When Sc₂FeRuCo₄C₂ (space group I4/mmm, no. 139) is calculated with PBEsol, the alloy formation enthalpy from the P4/mmm parent compounds ScRuCo₂C and ScFeCo₂C is 1.982 meV per atom, the Poisson's ratio (Voigt–Reuss–Hill average) is 0.277, the polycrystalline longitudinal sound velocity is 7.285 km s⁻¹, the polycrystalline shear wave velocity is 4.045 km s⁻¹ and the θD from elastic constants is 601.0 K.